| Formula | Space group | System | Functional | Relative energy vs. P-43m ordering [meV per atom] |
|---|---|---|---|---|
| Zn3HgTe4 | Amm2, orthorhombic | Ima2 order | DFT-PBEsol | 4.179 |